Calculated properties

Crystal, Space group, System, Theory, Distance from As to Zn (the 4th nearest Zn) [Å], Stretching force constant between As and Zn (the 4th nearest Zn) [eV/Å²]
wurtzite ZnO, P63mc, "As on O's site, neutral, 1 unpaired electron", HSE, 2.39, 4.9